Calculated properties

| crystal | symmetry | system | method | remark | result |
|---|---|---|---|---|---|
| La on Ru's site in amorphous Ru50Ti50 | - | mean over sites | r2SCAN | not checked against measurements; a learned potential made the glass | E_sub (vs. bulk La and bulk Ru) 2.37 eV |
| α-cristobalite SiO2(101) with 4.9 Si-CH3 per nm² | - | etch step (*O)3Si(CH3) + HF(g) + HF(g) → (*O)3SiF + CH4(g) + HF(g) (HF replacing CH3, with a second HF as the proton's relay), 1.63 nm² cell | HSE06-D3(BJ)//r2SCAN+rVV10 with a CCSD(T) cluster correction | not checked against measurements | co-adsorption energy of the two reactant molecules (negative if bound) -0.76 eV; ΔE_rxn with reactants and products at infinite separation -1.62 eV; final-state energy relative to the separated reactants (products still adsorbed) -1.98 eV; energy required to desorb both gaseous products 0.36 eV |
| OH⁻-induced rupture of the Si-O linkage in the SiH2(GeH3)-OH cluster (a model of SiGe) in aqueous solution | - | 3 additional explicit H₂O, etchant at 1 mol L⁻¹, associative reaction path | ωB97M-V/C-PCM//B3LYP-D4 | this method missed its lab check; the change with temperature is unreliable | log10 k (Eyring, per bond, k in s⁻¹, 80 °C, 1 M etchant) 5.0 |
| hexagonal Ru | P63/mmc | Rh solute | optB86b-vdW on r2SCAN geometries | the same calculation in r2SCAN missed its lab check on differences between solutes | equilibrium activation energy for diffusion by the vacancy mechanism, relative to its most stable site 5.12 eV |
| WS2 | - | recoiling S atom, 2H polytype, bonded to 3 W, 150-atom cell at 0 K, at r2SCAN+rVV10's lattice, kicked along [0.8 -1 0.2 -0.14], 60° from pointing at a bonded neighbour, on a line that passes 1.4 Å from the S atom 2.8 Å ahead | r2SCAN molecular dynamics | - | max. PKA displacement (E_PKA = 6.91 eV) 1.48 angstrom; max. PKA displacement (E_PKA = 9.95 eV) 3.19 angstrom; max. PKA displacement (E_PKA = 11.9 eV) 3.58 angstrom; max. PKA displacement (E_PKA = 13.1 eV) 3.82 angstrom; max. PKA displacement (E_PKA = 14.3 eV) 5.89 angstrom |
| reaction Ni(acac)2* → Ni(acac)* + acac* on Al/Ni-terminated NiAl(110) precovered with 1.8 CH3CH(CH2)CH3 per nm² | - | 1.64 nm² cell, acac: acetylacetonate | RPBE//rev-vdW-DF2 | the barrier may be far too high, as the top wasn't joined to the reactant; no saddle, as the path falls straight to the products | barrier along the proposed path, relative to the gas-phase reactant 1.14 eV |
| gas-phase reaction of MoO2F2 with CH3CH(CH3)OH giving MoO2(CH3CH(CH3)O)F and HF | - | - | PW6B95-D3(BJ)//ωB97X-D3(BJ) | the same calculation in ωB97M-V missed its lab check on transition metals' reaction enthalpies | 298 K reaction enthalpy -5.5 kJ mol⁻¹ |
| the gas-phase dissociative ionization e⁻ + PCl2(SMe) → PCl2 + SMe⁺ (rearranged) + 2 e⁻ | - | - | B2GP-PLYP-D3(BJ)//ωB97X-D3(BJ) | not checked against measurements | thermochemical threshold at 0 K 10.52 eV |
| gas-phase dissociative electron attachment e⁻ + GaMe3(thf) → GaMe2(thf)⁻ (as loosely held pieces) + CH3 | - | thf: tetrahydrofuran | r2SCAN-D4//ωB97X-D3(BJ) | not checked against measurements | thermochemical threshold at 0 K 2.46 eV |
| reaction Ru(C6H6)(chd)* → Ru(cyclo[CCHCHCHCHCH])(chd)* + H* on Al-terminated RuAl(100) precovered with 6.2 CH3 per nm² | - | 1.61 nm² cell, chd: 1,3-cyclohexadiene | r2SCAN+rVV10//rev-vdW-DF2 | the same calculation in rev-vdW-DF2 missed its lab check on clean surfaces' barriers; the barrier may be too high, as the path starts above the reactants' lowest state; it binds differently on the clean surface | coverage-induced shift of the transition-state energy from its clean-surface value, both relative to the gas phase 1.15 eV |
| zircon-type HfSiO4 | - | (La(Hf) + H(i)) complex, charge +1, spin 1/2, about C1 symmetry, nucleus: Hf with 8 O at 2.03 to 2.30 Å, 2.08 Å from the atom with the most spin | PBEsol on HSE06 geometries | the defect's images may have set the spin's place | net spin within the atom's Voronoi cell -0.009 electrons |
| Al(C2H5)(acac) adsorbed on Al/Cu-terminated η2-CuAl(001) (axes b < c < a) | - | acac: acetylacetonate | optB88-vdW//rev-vdW-DF2 | the same calculation in rev-vdW-DF2 missed its lab check | formation energy (reference phases: Al(s), CH4(g), H2O(g), H2(g)) 2.19 eV |
| baddeleyite-type HfO2 | - | point defect Au(Hf), q = -3, Au relaxed off-site to a vacancy–interstitial-like geometry, no electron–phonon scattering, defect density 1e20 cm⁻³ | PBEsol (partly with r2SCAN force constants) + T-matrix and Boltzmann transport | the same calculation in r2SCAN missed its lab check on dopants that give free carriers; the host's anharmonic force constants fit less well than usual | mean inverse phonon lifetime at 1.5 THz from the defect mass difference alone 0.016 ns⁻¹; mean inverse phonon lifetime at 2 THz from the defect mass difference alone 0.064 ns⁻¹; mean inverse phonon lifetime at 3 THz from the defect mass difference alone 0.58 ns⁻¹; mean inverse phonon lifetime at 4 THz from the defect mass difference alone 1.4 ns⁻¹; mean inverse phonon lifetime at 6 THz from the defect mass difference alone 1.7 ns⁻¹; mean inverse phonon lifetime at 8 THz from the defect mass difference alone 0.27 ns⁻¹ |
| β-Si3N4(0001) with 6.0 NH2 and 6.0 NH per nm² | - | reaction Cr(CO)6 → Cr(CO)5* + CO (neutral ligand's displacement), 1.50 nm² cell | r2SCAN+rVV10 | not checked against measurements | forward reaction barrier from the adsorbed state 1.58 eV; E_TS relative to separated reactants 1.15 eV; barrier for the back reaction of the adsorbed products 0.95 eV; max(E_j − E_i) over all states i and later states j of the reaction path, including the desorbed state 1.58 eV |
| 4H-SiC | - | (Cl(C) + F(i)) complex, at a cubic (k) C lattice site, total spin moment 0 μB in the +2 charge state and 1 μB in the +1 charge state | r2SCAN | such energies were too low in their lab check | vertical transition energy for radiative electron capture, initial charge state +2 0.47 eV; vertical electron photoionization energy of the defect in charge state +1 1.45 eV; vertical optical emission energy, defect to valence band, charge +1 before capture 1.16 eV; E_abs for hole photoemission to the valence band from q = +2 (vertical) 2.14 eV |
| layered hexagonal GaN doped with 33.3 cat% Lu, held flat | - | in-plane lattice fixed to that of wurtzite (0001) at +1% biaxial strain, one Ga32Lu16N48 special quasirandom structure | r2SCAN | not checked against measurements | lattice parameter a 3.399 angstrom; unit-cell edge c 4.967 angstrom |